Ge₂BiSbS₅ (Cm, no. 8) / DFT-PBEsol (remark: doubtful: the cell and its end members may not have kept one structure) / mixing energy relative to Ge₂Sb₂S₅ and Ge₂Bi₂S₅ in the Cm structure: 1.797 meV atom⁻¹